When Ir7MnSr24O48 in P-1 is calculated with r2SCAN (remark: the magnetic order is undecided), the total magnetic moment per atom is 0.07 μB per atom.